Computed values

Calculations on W₂V in I4/mmm with r²SCAN yield a color coordinate L* of 79, an a* value of 2, a yellowness (b*) of 1 and a chroma in the CIE L*a*b* colour space of 2.